Computed values

Q: What does DFT (r2SCAN) give for Mg3CuAl3Si2 (P-62m, No. 189)?
A: The ΔH_f is -0.1 eV/atom.